Computed values

Within r²SCAN, MgS2O7 (P-1) is found to have a calculated density of 2.48 g cm⁻³, a ΔE vs. competing phases of -73 meV per atom and a cohesive energy (E_coh) of 4.51 eV per atom. Within r2SCAN+rVV10, CsCl-type ScPt(110) surface is found to have a work function of 3.74 eV. Within derived from HSE06, and from the study of self-trapping (r2SCAN, with the carrier's self-interaction removed), with any spin-orbit correction, scheelite-type SrMoO4 (I41/a) is found to have a calculated band gap (including any spin-orbit correction) minus the self-trapped electron level depth of 3.64 eV. Nb4CoSi(101) surface (P4/mcc) (no spin) was studied in GGA-PBEsol, where its specific surface energy equals 2.72 J/m². Within r2SCANh, chalcopyrite ZnGeP2 (I-42d) is found to have a formation energy from the elements of -0.30 eV per atom. In the lab, ZnGeP2 (I-42d) shows a formation enthalpy of -96.7 kJ/mol. Ba2Mn(AsO4)2(10-2) surface (P2_1/c) was studied in r2SCAN+U (remark: perhaps lowered by a distortion), where its specific surface energy equals 0.71 J/m². Within r²SCAN, LaMg4Al2 (Pnnm) (no spin) is found to have a calculated density of 2.94 g cm⁻³, a cohesive energy (E_coh) of 2.75 eV per atom and a density of states at the Fermi level of 0.336 per eV per atom. Within the study of a defect in HSE06 (with r2SCAN's lattice and size correction), Cd-site Mn in Cd2OS (I-42d) is found to have a donor level below the CBM (HSE06) of 0.90 eV and a distance of the deepest charge transition level from the closer band edge, calculated with HSE06 of 0.44 eV. The (01-12) facet of hematite (Fe2O3) was studied in r2SCAN+U, where its adsorption energy for NH3 bound to a cationic metal or metalloid centre equals -1.22 eV. Within r²SCAN, CaAu6Al4 (P-6m2) (remark: with spin-orbit coupling) is found to have a ΔE vs. competing phases of 52 meV per atom. Within r2SCAN+U, MnSiF6 (R-3) is found to have a crystal elongation from the Wulff construction of 1.081, an equilibrium morphology flatness of 1, an area fraction of the dominant facet family in the Wulff shape of 99 %, a Wulff-shape surface energy Σγ_hkl A_hkl/ΣA_hkl of 0.41 J/m², an energy of formation of a 5 nm nanocrystal of -3.239 eV per atom and a sphericity (Wulff construction) of 0.81. Within r²SCAN, Ni7GeSi16(210) surface (Fm-3m) (no spin) is found to have a specific surface energy of 1.05 J/m². Ag2In2TeS3 (C2) was studied in r²SCAN, where its net spin moment equals 0.00 μB/atom. Within a learned potential, on slabs that it relaxed and DFT didn't, SrB2O4 (Pbcn) is found to have a ⟨γ⟩_Wulff (MLIP-relaxed slabs, not DFT-relaxed) of 0.69 J/m², an area fraction of the dominant facet family in the Wulff shape (MLIP-relaxed slabs, no DFT relaxation) of 38 %, a flatness of the equilibrium crystal shape from slabs relaxed with a machine-learning potential rather than DFT of 1.67, an elongation of the equilibrium crystal shape from slabs relaxed with a machine-learned potential rather than DFT of 1.174 and a sphericity of the equilibrium crystal shape from slabs relaxed with a machine-learning potential rather than DFT of 0.86. Within r²SCAN, Sr32TiV7N32 (P1) is found to have a calculated density of 4.53 g cm⁻³, a ΔE vs. competing phases of 17 meV per atom and a cohesive energy (E_coh) of 4.56 eV per atom. AgHg2InSe4 (I-42m) was studied in r2SCAN+rVV10, where its cell volume per atom equals 28.3 Å3/atom. Sr2GdCu3O7 (Pmmm) was studied in r2SCAN+U, where its net spin moment equals 0.00 μB/atom. RbTa3O8 (P2_1/m) (no spin) was studied in r²SCAN, where its calculated density equals 6.60 g cm⁻³ and its cohesive energy (E_coh) equals 6.86 eV per atom. Within r²SCAN, ThRhAl (P-62m) is found to have a net spin moment of 0.00 μB/atom. Within r²SCAN, MnTi16Sn3O40 (P1) is found to have a cell volume per atom of 10.6 Å3/atom. Within band alignment (HSE06, as a correction to r2SCAN), the (110) surface of TaON (C2/m) is found to have a HSE06 conduction band offset relative to cubic SiC of 0.40 eV, a HSE06 hole injection barrier from cubic SiC of 0.77 eV and a HSE06 limiting barrier height for carriers from cubic SiC at the most stable facet of 0.40 eV. Within HSE, CaMg7V8O16 (P-1) is found to have a highest magnetic moment on any atom of 2.19 Bohr magnetons, a magnetisation μ0M of 0.00 T and a ferromagnetic stabilization energy relative to the lowest competing magnetic order of -247 meV per magnetic atom. TaTeS(001) surface (P2_1/m) was studied in r²SCAN (remark: on (001), O next to Te, H to S), where its Ea(H2O(g) dissociative adsorption, r2SCAN) equals 1.92 eV, its r2SCAN dissociative adsorption energy of H2O (adjacent fragments) equals 1.60 eV and its r2SCAN transition-state energy for H2O dissociation equals 1.916 eV. Li2ZnSnTe4 (I-42m) was studied in r2SCAN+rVV10, where its formation energy from the elements equals -0.63 eV per atom.